Calculated properties

According to a mean-field microkinetic model on rev-vdW-DF2 (worse than guessing on published processes), thermal ALD of CoSi2 on Si-terminated CoSi2(111) from Co2(CO)8, then Si2Cl6, then H2 (doses: 10 Pa for 2 s then 100 Pa for 10 s then 100 Pa for 10 s, with 5 s purges) (remark: this model missed its lab check; growth from the precursor alone may be false; the model has no sink for the precursor's carbon, so any that stays limits growth; no growth of CoSi2; that may be false, as this functional puts deposition too far uphill) has a net areal density of Co atoms added per cycle at 200 °C of 0.013 atoms/nm² and a net areal density of Si atoms added per cycle at 200 °C of 0.012 atoms/nm².